DFT results

* Hf0.5Zr0.5O2, antipolar o-phase (Pbca), W on 12.5% and compensating vacancies on 6.25% of cation sites, fully relaxed Zr14Hf12W4O64 supercell, one special quasi-random structure: DFT (r2SCAN) (remark: not checked against measurements; the polar phase is strongly distorted) total energy difference with respect to the polar Pca2_1 polymorph 24.5 meV per formula unit